Simulation summary

Within MS1, the (010) surface of HfTiNi2 in P21/m (9.9 Å film) is found to have a work function of 4.05 eV.
Within rev-vdW-DF2, a Sc$_3$Sn(1 1 1) slab in Pm-3m, No. 221 (5.1-Å-thick slab) is found to have a work function of 3.88 eV.
a CoCu$_2$Ni(11-20) slab in P3m1, No. 156 (6.2-Å-thick slab) was studied in HSE06, where its work function equals 4.20 eV.
A film with its surfaces parallel to the (100) planes of GeLaMg$_2$Sn (approx. thickness 9 Å, In instead of the outermost Mg) was studied in HSE06, where its work function equals 3.76 eV.